First-principles data

Calculations on NiMgLa₂ (space group P4/mmm) with r2SCAN meta-GGA yield a R(450 nm) of 51 %, a R(550 nm) of 58 %, a R(633 nm) of 59 % and a R(650 nm) of 58 %.
Calculations on SnAuHf₆ (space group Pm3̄) with r2SCAN meta-GGA yield a R(450 nm) of 58 %, a R(550 nm) of 65 %, a R(633 nm) of 69 % and a R(650 nm) of 70 %.
Calculations on Au₄MgSc₂Ca (space group R3̄m) with r2SCAN meta-GGA yield a R(450 nm) of 43 %, a R(550 nm) of 52 %, a R(633 nm) of 56 % and a R(650 nm) of 55 %.
Calculations on LaCu2Si (space group R-3m) with r2SCAN meta-GGA yield a R(450 nm) of 43 %, a R(550 nm) of 53 %, a R(633 nm) of 51 % and a R(650 nm) of 50 %.
Calculations on Pb₂Pt₂K (space group C2/m) with r2SCAN meta-GGA yield a R(450 nm) of 46 %, a R(550 nm) of 52 %, a R(633 nm) of 56 % and a R(650 nm) of 56 %.
Calculations on Zn₃Au₃Cu₂ (space group P6̄2m) with r2SCAN meta-GGA yield a R(450 nm) of 60 %, a R(550 nm) of 65 %, a R(633 nm) of 63 % and a R(650 nm) of 63 %.
With r2SCAN meta-GGA, we obtain for Pt₄Pd₅Mg₄ (space group I4/m) a R(450 nm) of 57 %, a R(550 nm) of 62 %, a R(633 nm) of 64 % and a R(650 nm) of 64 %.
With r2SCAN meta-GGA, we obtain for Ni₄CaAs₃ (space group P4/mmm) a R(450 nm) of 41 %, a R(550 nm) of 45 %, a R(633 nm) of 49 % and a R(650 nm) of 50 %.